DFT results

1. AlN, nitrogen on the aluminum site (NAl), charge -3, spin 1/2, about C1 symmetry, nucleus: Al with 4 N at 1.83 to 1.90 Å, 3.64 Å from the atom with the most spin: PBEsol on HSE06 geometries (remark: the isotropic part lacks core polarization) isotropic hyperfine parameter a for ²⁷Al 6.42 MHz, ²⁷Al anisotropic hyperfine constant b (A∥ = a + 2b) 0.54 MHz
2. α-Al2O3 (space group R-3c, no. 167), carbon substitutional on oxygen adjacent to an oxygen vacancy (CO–VO), charge +1, spin 1/2, about C1 symmetry, nucleus: Al with 5 O at 1.88 to 2.02 Å and 1 C at 1.99 Å, 1.99 Å from the atom with the most spin: HSE (remark: the isotropic part lacks core polarization) isotropic hyperfine parameter a for ²⁷Al 35.9 MHz, ²⁷Al anisotropic hyperfine constant b (A∥ = a + 2b) 5.78 MHz